DFT results

HSE06@PBE run on rhombohedral InAlO3 (space group R32, #155), (11-20) biaxial strain, ε_∥ = +1.6%, ε_⊥ = 0 finished: theoretical electronic band gap = 3.91 eV
HSE06@PBE run on monoclinic Ga3P2As (space group Cc, #9) finished: theoretical electronic band gap = 2.12 eV